[r2SCAN] NdNi9Si2 in I4_1/amd, #141: ρλ figure of merit along the worst transport axis = 25.0 ×10⁻¹⁶ Ω m²
[r2SCAN] Pd15InSn4 in P4/mmm, #123: ρλ figure of merit along the worst transport axis = 27.1 ×10⁻¹⁶ Ω m²